Calculated properties

We ran PBEsol on WGeSi in C2/m and found that its polycrystalline transverse sound velocity is 3.960 km/s and its θ_D^el is 537.1 K.